First-principles data

Task: estimate the transition-state theory on HSE06-D3(BJ)//r2SCAN+rVV10 result for the ligand transfer F* + SiCl2(CH3)2 → Cl* + SiFCl(CH3)2, which hands Cl to a top Hf atom (originally bonded to 5 F and 1 O) on F-covered amorphous HfO2 (6.7 F atoms/nm²) (in-plane supercell area: 1.19 nm2) (remark: r2SCAN+rVV10 missed its lab check on barriers; a higher saddle may lie on the way; one patch of a glass that a learned potential made; the barrier may be largely the molecule's release from another site; the surface is metastable, as it has a lower form).
Answer: log10 of the rate of crossing the barrier in s⁻¹ (from the gas at 1 Torr, per free site, 250 °C) -2.2, log10 of the rate of crossing the barrier in s⁻¹ (from the gas at 1 Torr, per free site, 350 °C) -1.8, log10 of the rate constant of crossing the barrier in s⁻¹ (from the adsorbed state, 150 °C) -3.8, log10 of the rate constant of crossing the barrier in s⁻¹ (from the adsorbed state, 250 °C) -0.9 and log10 of the rate constant of crossing the barrier in s⁻¹ (from the adsorbed state, 350 °C) 1.1

Q: What does r2SCAN+rVV10 give for antipolar orthorhombic (Pbca) Hf0.5Zr0.5O2 with Nb on 12.5% of the cation sites and compensating vacancies on 3.12% of the cation sites (stress-free, one quasi-random Zr14Hf13Nb4O64 cell)?
A: The mean Bader charge of Nb is 2.86 e, the mean Bader charge of Hf is 2.73 e, the mean Bader charge of Zr is 2.69 e and the mean Bader charge of O is -1.32 e.

Task: estimate the r²SCAN result for a Ga atom (bonded to 4 O; 3.99 Å from the defect) at an O vacancy holding one H (charge +1; as H on metal; the missing O was bonded to 1 In and 2 Ga; nearest metals Ga at 1.8 Å, In at 2.2 Å, Ga at 2.3 Å, Ga at 3.4 Å and Ga at 3.7 Å) in amorphous In-Ga oxide (In:Ga = 1:5) (remark: such values missed their lab check; a learned potential made the glass).
Answer: quadrupole coupling C_Q of ⁷¹Ga 22.4 MHz and field-gradient asymmetry η 0.72

Q: What does ωB97X-D3(BJ) give for gaseous GaF3(NCMe)⁻ (doublet, anion of: (acetonitrile)trifluorogallium)?
A: The zero-point energy is 1.399 eV.

Q: What does ωB97M-V without VV10//ωB97X-D3(BJ) give for gaseous SiHBrI (name: bromoiodosilyl radical) (remark: not checked against measurements)?
A: The mean static electronic polarizability is 13.1 Å³.

Q: What does r2SCAN+rVV10 on rev-vdW-DF2 geometries give for an ordered monolayer of the thiol C11H24OS (R-SH → RS* + ½ H2, R = 11-hydroxyundecyl) on bare Ru(0001) (5.29 molecules per nm², 1 per cell) (remark: not checked against measurements)?
A: The reaction energy per molecule (from the uncoated surface and the gas, negative if favourable) is -3.19 eV and the work function of the uncoated surface is 5.16 eV.

Q: What does r2SCAN+rVV10 give for HfCl4 adsorbed on a full inhibitor layer of methanesulfonic acid (bound by MeSO3H + OH* → CH3SO3* + H2O; 3.4 per nm²) on amorphous SiO2 with 4.1 OH per nm² (1.45 nm² cell) (remark: one patch of a glass that a learned potential made; the slab has a lower form)?
A: The shortest distance from the molecule's Hf to an inhibitor's O is 2.21 Å, the height of the precursor's Hf above the undisturbed layer's top heavy atom is -0.2 Å and the net Bader charge of the adsorbed molecule is -0.07 e.

Task: estimate the r2SCAN+rVV10 result for one Mg atom on substrate-free graphene with a hexagonal six-atom vacancy whose 6 undercoordinated edge atoms are exchanged for O (landing site, 66 atoms in the sheet supercell).
Answer: work function (on the atom's side) 4.01 eV

Task: estimate the r²SCAN result for slip by 1/2[1-10] on (111) in InSb (F-43m) (in the shuffle set).
Answer: slip vector length 4.635 Å

Task: estimate the HSE06 ΔSCF on r2SCAN geometries result for the nearest metal to an H on metal at an O vacancy holding one H (charge -1; with two electrons trapped on metals) in amorphous InGaZnO4 (cooled at 3 K/ps) (remark: not checked against measurements; a learned potential made the glass; most sites may ionize in a larger cell; most sites are probably less stable than at charge +1).
Answer: scatter (1σ) of the core-level In 3d binding-energy shift (over 5 sites where that is In) 0.31 eV

Q: What does transition-state theory on ωB97M-V//PBE0-D3(BJ) give for the gas-phase reaction TaI5 + SiH4 → TaHI4 + SiH3I (remark: not checked against measurements)?
A: The log10 of the rate per molecule in s⁻¹ under 100 Pa of the co-reactant (200 °C) is -4.3, the log10 of the rate per molecule in s⁻¹ under 100 Pa of the co-reactant (300 °C) is -3.1 and the log10 of the rate per molecule in s⁻¹ under 100 Pa of the co-reactant (400 °C) is -2.2.

Q: What does HSE06-D3(BJ)//r2SCAN+rVV10 give for the etch step (*Ge)2(*GeH)SiH + HF(g) → (*Ge)(*GeH)SiHF + *GeH (HF breaking the Si-Ge back bond) on H-terminated Si0.5Ge0.5(100)-(2×1) with one H per dimer atom (Si site, starting coordination 1 H (1.49 Å) + 3 Ge (2.38, 2.39, 2.45 Å), rupture of the 2.39 Å bond, lateral cell area 1.22 nm²) (remark: its k-points omit Γ, so the gap may be too wide; one random arrangement of the alloy)?
A: The calculated gap of the thin slab with its surface states (before the step) is 2.07 eV, the highest occupied level of the slab (before the step, relative to vacuum) is -5.27 eV, the lowest unoccupied level of the slab (before the step, relative to vacuum) is -3.20 eV, the calculated gap of the thin slab with its surface states (at the transition state) is 1.98 eV and the calculated gap of the thin slab with its surface states (with the products adsorbed) is 2.15 eV.